Computed values

## normal Si-Si bond with added hydrogen near the Si(001)/SiO2 interface in model 3, 1.6 Å into the Si from interface 1
r2SCAN results
remark: one site in one model; the defect moves or rebonds away from this site; not checked against measurements
Eb (positive if bound) vs. H_i at a depth of 8.3 Å in Si, at EF = Ev(Si): 0.68 eV